Simulation summary

compound  case  theory  shortest bond length O-Hf [Å]  longest bond length O-Hf [Å]
hydroxylated monoclinic HfO2 (001) facet with 7.6 μ-OH groups per nm²  surface O atom (bonded to 4 Hf; 2.8 Å below the surface's top heavy atom; one of 8 alike)  r2SCAN+rVV10  2.13  2.27